Computed values

compound	symmetry	case	method	result
CsAgTeS3	P21/c	(001) surface, 8.2 Å film	DFT-LDA	electron affinity 3.07 eV
Ti2CrIr	P4/mmm	-	r²SCAN	volume 14.2 Å³ per atom